Computed values

Q: What does hybrid DFT (HSE06) give for a nearest-neighbor Li_Ga–Mn_Ga pair in GaN (gallium(III) nitride) (q = 0, S = 1, approx. Cs point group)?
A: The combined contribution of all gallium atoms to the net spin magnetisation is 0.09 electrons, the combined contribution of all lithium atoms to the net spin magnetisation is 0.00 electrons, the combined contribution of all manganese atoms to the net spin magnetisation is 2.19 electrons and the combined contribution of all nitrogen atoms to the net spin magnetisation is -0.29 electrons.

Task: estimate the DFT (r2SCAN) result for an O atom (bonded to 2 Ga and 1 Zn; 3.10 Å from the defect) at an O vacancy (charge +2; the missing O was bonded to 2 Ga and 1 Zn; nearest metals Ga at 2.7 Å, Ga at 3.2 Å, Ga at 3.3 Å, Zn at 3.4 Å and Ga at 3.5 Å) in amorphous Ga-Zn oxide (Ga:Zn = 1:1) (remark: not checked against measurements; a learned potential made the glass; includes a lasting rearrangement of the glass; without the cell's charged background, about 0.2 eV higher per unit of positive charge; with the core hole its sign may differ).
Answer: O 1s XPS binding energy shift (initial-state approximation) referenced to the mean of all O sites in the defect-free film 0.65 eV and initial-state O 1s core-level shift (CLS) from the same atom's binding energy in the pristine structure 0.11 eV

Q: What does PBEsol on HSE06 geometries give for a nearest-neighbor Ta_Hf–Y_Zr pair in ordered Hf0.5Zr0.5O2 (space group Pc, No. 7) (polar orthorhombic phase, Hf and Zr in alternate (001) planes, charge +1, spin 1/2, about C1 symmetry, nucleus: Hf with 7 O at 2.05 to 2.21 Å, 2.16 Å from the atom with the most spin) (remark: a lower, rearranged state exists)?
A: The integrated spin magnetization in the atom's Voronoi volume is -0.011 electrons.

Q: What does ωB97X-D3(BJ) give for the gas-phase oxidative addition CoCp(CO) + HBr → CoHCpBr(CO)?
A: The q(Co) (Hirshfeld, reactant 1) is 0.15 e, the r(Br-H) for the reacting bond of reactant 2 is 1.42 Å, the Mayer bond order (MBO) of the reactive Br–H bond in the second reactant is 0.99 and the net atomic charge of Br in the second reactant from Hirshfeld analysis is -0.10 e.

Task: estimate the r2SCAN ΔSCF on r2SCAN+rVV10 geometries result for a C atom (in a molecule with no bond to the surface; bonded to 3 H and C) of intact adsorbed BuOH on (101) surface of α-cristobalite SiO2 bearing 2.4 trimethylsiloxy and 2.4 OH groups per square nanometer (coverage 0.61 × 10¹⁴ cm⁻²) (remark: its lab check passed, but had no case like this; one of several forms of this termination).
Answer: E_B(C 1s) (adsorbate-free surface E_vac = 0, calibrated to one experimental line) 289.66 eV

Task: estimate the r2SCAN ΔSCF result for an In atom (neighbours O at 2.03, 2.04, 2.06 and 2.11 Å; nearest metal In at 3.24 Å; 2.44 Å from the defect) at an O vacancy (charge +2; the missing O was bonded to 1 In and 2 Ga; nearest metals In at 2.4 Å, Ga at 2.9 Å, In at 3.3 Å, Ga at 3.4 Å and Ga at 3.5 Å) in a-In-Ga-O (cation ratio In:Ga = 1:1) (remark: not checked against measurements; a learned potential made the glass; includes a lasting rearrangement of the glass; without the cell's charged background, about 0.2 eV higher per unit of positive charge).
Answer: XPS chemical shift ΔE_b of the In 3d level relative to its mean in the defect-free film 0.28 eV

Task: estimate the G0W0@ωB97X-D3(BJ)//ωB97X-D3(BJ) result for gaseous Mo(EtCp)(NO) (name: (ethylcyclopentadienyl)(nitrosyl)molybdenum) (remark: not checked against measurements; a ground state's spin is unsure).
Answer: E_B of occupied level 7 (numbered from the HOMO, degenerate levels grouped) 9.5 eV, E_B of occupied level 8 (numbered from the HOMO, degenerate levels grouped) 10.0 eV, E_B of occupied level 9 (numbered from the HOMO, degenerate levels grouped) 12.4 eV, E_B of occupied level 10 (numbered from the HOMO, degenerate levels grouped) 12.6 eV, E_B of occupied level 11 (numbered from the HOMO, degenerate levels grouped) 13.5 eV and E_B of occupied level 12 (numbered from the HOMO, degenerate levels grouped) 13.8 eV

Q: What does HISS give for DB_Si (back-bonded to 1 Ge + 1 O + 1 Si) in the near-interface region of SiO2/Si0.5Ge0.5(001) with Si0.5Ge0.5 strained in plane to Si (0.7 Å into the Si0.5Ge0.5 from interface 2, total charge 0, reaction: Si-H + HF → Si-F + H2) (remark: one path at one site in one model; the products have a lower arrangement; not checked against measurements)?
A: The E_a,rev is 1.79 eV and the energy of reaction (final minus initial state) is -0.37 eV.

Q: What does RPBE on rescaled rev-vdW-DF2 geometries give for Rh in place of one Mo atom 2.3 Å below the stepped Mo(321) surface (remark: the same calculation in rev-vdW-DF2 missed its lab check on pure metals)?
A: The substitution energy of Rh for Mo relative to bulk Rh and bulk Mo is 0.82 eV and the E_segr from a like site at 4.0 Å depth to this site (negative if exothermic) is 0.36 eV.

Q: What does PBEsol ΔSCF on r2SCAN geometries give for Mg on In's site next to N on P's site in zinc-blende InP (space group F-43m) (charge -1, atom: Mg with 1 N at 2.10 Å and 3 P at 2.57 Å, part of the defect) (remark: such values missed their lab check, which had only other elements; one k-point can split like atoms by about 0.3 eV; the frozen core may make Mg's shifts 10 to 20% too large)?
A: The Mg 2p core-level binding energy shift relative to substitutional Mg on the In site in charge state -1 is 0.30 eV.

Q: What does r2SCAN+rVV10 give for wurtzite Zn0.67Mg0.33O with Be on 4.17% of the cation sites (stress-free, one quasi-random Zn30Mg16Be2O48 cell, uniform polarization reversal through the layered hexagonal structure)?
A: The transition-state cell volume normalised by the number of cation sites is 22.05 Å3, the c/a ratio in the transition-state geometry is 1.321 and the computed electronic band gap (at the transition state) is 2.14 eV.

Task: estimate the RPBE//rev-vdW-DF2 result for Al(N(CH3)3) adsorbed on Al-terminated NiAl(100) (remark: the same calculation in rev-vdW-DF2 missed its lab check).
Answer: E_f (vs. Al(s), CH4(g), NH3(g), H2(g)) 2.01 eV

Q: What does PBEsol on r2SCAN+rVV10 geometries give for a slab model of the tetragonal ZrO2 (101) surface (P42/nmc, free-standing, 6 cation layers) (Miller-indexed on a 3.6 × 3.6 × 5.2 Å cell, 1×2 surface supercell, no adsorbates, 1 Si replacing Zr per 91 Å² cell in the outermost cation layer) (remark: not checked against measurements)?
A: The reaction energy for Si doping from alpha-cristobalite, expelling monoclinic-phase ZrO2 is 0.601 eV per Si and the change in vacuum-level offset upon doping (face nearer the dopants minus far face) is 0.40 eV.

Q: What does DD-r2SCAN give for N on O's site in hexagonal La2O3 (space group P-3m1) (net spin 2 μB at charge +3 and 1 μB at charge +2) (remark: one charge is never the lowest (negative U); such barriers missed their lab check, and real ones can be far lower)?
A: The Marcus activation energy for electron capture by the defect in charge state +3 is 1.27 eV.

Q: What does r2SCAN molecular dynamics give for the recoil ejection of F from the surface of hydrogen-terminated silicon (111) surface (one H per topmost atom) after uptake of 3.5 HF per square nanometer (F coordinated to 1 Si of the surface, topmost atom 0.28 Å higher, F kicked straight out along the normal, lateral cell area 1.15 nm², 0 K) (remark: not checked against measurements)?
A: The estimated outward kinetic energy of the ejected F3Si after a recoil of 5.406 eV is 0.38 eV, the estimated outward kinetic energy of the ejected F3Si after a recoil of 6.801 eV is 0.59 eV, the estimated outward kinetic energy of the ejected F3Si after a recoil of 9.191 eV is 1.01 eV and the estimated outward kinetic energy of the ejected F3Si after a recoil of 9.76 eV is 1.15 eV.

Task: estimate the PBEsol ΔSCF on r2SCAN+rVV10 geometries result for a C atom (in C4H10AlO; bonded to 3 H and Al) of the adsorbed product of the step O-H* + AlMe2(OiPr) → O-AlMe(OiPr)* + CH4 on hydroxylated anatase TiO2 (001) facet with 4.7 singly coordinated OH groups per nm² (coverage 0.78 × 10¹⁴ cm⁻²) (remark: its lab check passed, but had no case like this; the real surface's full reconstruction is left out; the product may have lower forms).
Answer: E_B(C 1s) (adsorbate-free surface E_vac = 0, calibrated to one experimental line) 288.71 eV